{"formula": "Ag₃KS₂Se₂Zr", "sg": "Cmm2", "case": "(001) biaxial strain, ε_∥ = +3%, ε_⊥ = 0", "xc": "r2SCAN0", "theoretical band gap [eV]": 2.99}
{"formula": "Ag5SbO4Se", "sg": "P4/nmm", "xc": "DFT-LDA", "theoretical band gap [eV]": 0.00}
{"formula": "AsCaHMn", "sg": "P4/nmm", "xc": "PBEsol+SOC", "theoretical band gap [eV]": 0.00}
{"formula": "Ti3Co5", "sg": "Cmmm", "xc": "DFT (PBEsol)", "theoretical band gap [eV]": 0.00}
{"formula": "AuAgC4P4", "sg": "P2/c", "xc": "optPBE-vdW", "theoretical band gap [eV]": 1.15}
{"formula": "Cl₃IrTe₆", "sg": "R-3c", "xc": "HSE06@PBE", "theoretical band gap [eV]": 1.57}
{"formula": "Cs2TiClBr5", "sg": "I4mm", "xc": "HSE06 hybrid DFT", "theoretical band gap [eV]": 2.73}
{"formula": "strontium molybdenum tungsten oxide Sr₆MoW₃O₁₈", "sg": "R3", "xc": "r2SCAN meta-GGA", "theoretical band gap [eV]": 3.47}